crystal, space group, case, theory, result
ZrNi3Si2, C2/m, (11-3) surface, DFT-r2SCAN, meta-GGA (r2SCAN) adsorption energy for *H -0.86 eV; meta-GGA (r2SCAN) adsorption energy for *S -2.441 eV; E_ads(H) − E_ads(S) (r2SCAN) 1.58 eV
orthorhombic Ni₂ZrGe, Pnma, slab: large, DFT-r2SCAN, meta-GGA (r2SCAN) adsorption energy for *H -0.734 eV; r²SCAN adsorption energy of CO -2.16 eV
orthorhombic Ti₂AlGe₃, Amm2, (001) facet, DFT-r2SCAN, meta-GGA (r2SCAN) adsorption energy for *H 0.31 eV; r²SCAN adsorption energy of OH -0.413 eV; r2SCAN adsorption energy of H relative to that of OH 0.73 eV
LiGd5, Pmma, (100) surface, DFT-r2SCAN, meta-GGA (r2SCAN) adsorption energy for *H -0.99 eV; meta-GGA (r2SCAN) adsorption energy for *N -3.08 eV; E_ads(H) − E_ads(N) (r2SCAN) 2.09 eV
tetragonal TmPd₁₅In₄, P4/mmm, (115) facet, DFT-r2SCAN, meta-GGA (r2SCAN) adsorption energy for *H -0.87 eV; meta-GGA (r2SCAN) adsorption energy for *O 0.20 eV; E_ads(H) − E_ads(O) (r2SCAN) -1.07 eV
monoclinic Zr₅BN₄, C2/m, slab: large, DFT-r2SCAN, meta-GGA (r2SCAN) adsorption energy for *H -0.50 eV; r²SCAN adsorption energy of OH -1.696 eV; r2SCAN adsorption energy of H relative to that of OH 1.20 eV
monoclinic Ba₆Pd₂O, C2/c, (110) facet, DFT-r2SCAN, meta-GGA (r2SCAN) adsorption energy for *H -0.571 eV; r²SCAN adsorption energy of CO -1.63 eV; r2SCAN adsorption energy of H relative to that of CO 1.06 eV
tetragonal Pt₄Cu₃Sn, I4/mmm, (114) facet, DFT-r2SCAN, meta-GGA (r2SCAN) adsorption energy for *H -0.62 eV
tetragonal TaRuPd₂, P4/mmm, (111) facet, DFT-r2SCAN, meta-GGA (r2SCAN) adsorption energy for *H -0.90 eV; meta-GGA (r2SCAN) adsorption energy for *S -2.54 eV; E_ads(H) − E_ads(S) (r2SCAN) 1.64 eV
monoclinic Hf₂Zr₃N₄, C2/m, "(001) facet, slab: large", DFT-r2SCAN, meta-GGA (r2SCAN) adsorption energy for *H -1.40 eV
tetragonal Ta₅B₂P, I4/mcm, (001) facet, DFT-r2SCAN, meta-GGA (r2SCAN) adsorption energy for *H -1.27 eV
tetragonal Hf₅BN₄, I4/m, "(001) facet, slab: large", DFT-r2SCAN, meta-GGA (r2SCAN) adsorption energy for *H -0.20 eV; meta-GGA (r2SCAN) adsorption energy for *S -2.09 eV; E_ads(H) − E_ads(S) (r2SCAN) 1.89 eV
cubic Cu₂NiMn₃O₈, P4₃32, "(100) facet, slab: large", DFT-r2SCAN, meta-GGA (r2SCAN) adsorption energy for *H -0.93 eV; r²SCAN adsorption energy of CH₃ 0.72 eV; r2SCAN adsorption energy of H relative to that of CH₃ -1.65 eV
ThCo2Ge2, I4/mmm, (103) surface, DFT-r2SCAN, meta-GGA (r2SCAN) adsorption energy for *H -0.21 eV; meta-GGA (r2SCAN) adsorption energy for *O -1.45 eV; E_ads(H) − E_ads(O) (r2SCAN) 1.23 eV
hexagonal Mn₅Ge₃, P6₃/mcm, (0001) facet, DFT-r2SCAN, meta-GGA (r2SCAN) adsorption energy for *H -0.50 eV; r²SCAN adsorption energy of OH -0.74 eV; r2SCAN adsorption energy of H relative to that of OH 0.23 eV
hexagonal Zr₅Zn₄, P6₃/mcm, (10-10) facet, DFT-r2SCAN, meta-GGA (r2SCAN) adsorption energy for *H -1.25 eV
RuPt3, P4/nmm, -, DFT-r2SCAN, meta-GGA (r2SCAN) adsorption energy for *H -0.70 eV; E_ads(H) − E_ads(S) (r2SCAN) 1.97 eV
Ti3IrO, Cmcm, (130) surface, DFT-r2SCAN, meta-GGA (r2SCAN) adsorption energy for *H -1.06 eV; r²SCAN adsorption energy of CH₃ -0.51 eV; r2SCAN adsorption energy of H relative to that of CH₃ -0.56 eV
Y2Zr5Ir3, Cmc21, (010) surface, DFT-r2SCAN, meta-GGA (r2SCAN) adsorption energy for *H -0.904 eV
ZrMoSb4, Cm, "(20-1) surface, slab: large", DFT-r2SCAN, meta-GGA (r2SCAN) adsorption energy for *H -0.17 eV; meta-GGA (r2SCAN) adsorption energy for *S -1.19 eV; E_ads(H) − E_ads(S) (r2SCAN) 1.02 eV
orthorhombic DyRhZn, Pnma, (210) facet, DFT-r2SCAN, meta-GGA (r2SCAN) adsorption energy for *H -0.54 eV; meta-GGA (r2SCAN) adsorption energy for *S -2.181 eV; E_ads(H) − E_ads(S) (r2SCAN) 1.64 eV
rhombohedral Zr₃O, R32, (11-26) facet, DFT-r2SCAN, meta-GGA (r2SCAN) adsorption energy for *H -1.40 eV
tetragonal Cu₆FeTiSe₈, P-42m, (112) facet, DFT-r2SCAN, meta-GGA (r2SCAN) adsorption energy for *H -0.342 eV
tetragonal Nb₂FeB₂, P4/mbm, (201) facet, DFT-r2SCAN, meta-GGA (r2SCAN) adsorption energy for *H -0.93 eV; meta-GGA (r2SCAN) adsorption energy for *N -1.94 eV; E_ads(H) − E_ads(N) (r2SCAN) 1.009 eV
hexagonal TmPtIn, P-62m, (11-21) facet, DFT-r2SCAN, meta-GGA (r2SCAN) adsorption energy for *H -0.585 eV; r²SCAN adsorption energy of CO -1.30 eV; r2SCAN adsorption energy of H relative to that of CO 0.72 eV
monoclinic Fe₃Ni₈, C2/m, (113) facet, DFT-r2SCAN, meta-GGA (r2SCAN) adsorption energy for *H -0.65 eV; meta-GGA (r2SCAN) adsorption energy for *S -2.11 eV; E_ads(H) − E_ads(S) (r2SCAN) 1.46 eV
tetragonal Ni₃Pt₄Sn, I4/mmm, (001) facet, DFT-r2SCAN, meta-GGA (r2SCAN) adsorption energy for *H -0.42 eV; meta-GGA (r2SCAN) adsorption energy for *S -0.81 eV; E_ads(H) − E_ads(S) (r2SCAN) 0.39 eV
Ta4Ni2C, Fd-3m, (111) surface, DFT-r2SCAN, meta-GGA (r2SCAN) adsorption energy for *H -1.084 eV
rhombohedral Ti₂TaMo₂, R-3m, (11-20) facet, DFT-r2SCAN, meta-GGA (r2SCAN) adsorption energy for *H -1.12 eV
tetragonal Ta₅W₄, I4/mmm, slab: large, DFT-r2SCAN, meta-GGA (r2SCAN) adsorption energy for *H -1.059 eV
orthorhombic Nb₄SiC₂, Cmcm, (130) facet, DFT-r2SCAN, meta-GGA (r2SCAN) adsorption energy for *H -1.24 eV
monoclinic Fe₂VSe₃, P2₁/m, (10-1) facet, DFT-r2SCAN, meta-GGA (r2SCAN) adsorption energy for *H 0.91 eV; meta-GGA (r2SCAN) adsorption energy for *Cl 0.38 eV; E_ads(H) − E_ads(Cl) (r2SCAN) 0.53 eV